Formula & Space group & Case & Theory & Remark & VBM depth below vacuum [eV] \\
\hline
trigonal HgZnSeTe & No. 156 & (112̄0) face, thickness t = 8.6 Å & DFT-r2SCAN & - & 5.53 \\
monoclinic CsBC₂F₈ & No. 11 & (010) face, thickness t = 7.5 Å & DFT-r2SCAN & - & 7.92 \\
orthorhombic LaCrS₃ & No. 62 & (001) face, thickness t = 19.4 Å & optB88-vdW & - & 4.56 \\
Hf4ZrS5Se5 & Cm & sheet, 2 layers & mBEEF & doubtful & 6.31 \\
CsAgBr₂ & - & slab model of the (100) surface, thickness ≈ 10 Å, Li substituted for the outermost Ag & vdW-DF3-opt1 & - & 5.41 \\
monoclinic La₂AuP₂O & No. 12 & (110) face, thickness t = 8.0 Å & vdW-DF-C09 & - & 2.93 \\
monoclinic CaGaI₃ & No. 12 & (110) face, thickness t = 19.4 Å & DFT-r2SCAN & - & 6.05 \\
monoclinic RbHgF₂Br & No. 11 & (110) face, thickness t = 15.6 Å & DFT-r2SCAN & - & 7.01 \\
In3GaP2Sb2 & R3m & (11-20) surface, 6.5 Å film & DFT-r2SCAN & - & 5.14 \\
tetragonal Mg₂CdN₂ & No. 139 & (110) face, thickness t = 8.8 Å & vdW-DF3-opt1 & - & 4.39 \\
rhombohedral Te₂As₂Se & No. 166 & nanosheet, 3-layer slab & rVV10 & - & 5.01 \\
Rb2KTcO4 & I-4 & (100) surface, 6.3 Å film & DFT-r2SCAN & - & 2.66 \\
monoclinic LiAuS₂ & No. 12 & (010) face, thickness t = 12.4 Å & SCAN & - & 4.96 \\
WMoO6 & Pm & sheet, 1 layer & SG4 & doubtful & 8.05 \\
Sr2PtH6 & Cmce & (110) surface, 10.3 Å film & DFT-PBEsol & - & 3.70 \\
monoclinic MgZn₂Se₂Te & No. 8 & (010) face, thickness t = 8.3 Å & MS0 & - & 5.92 \\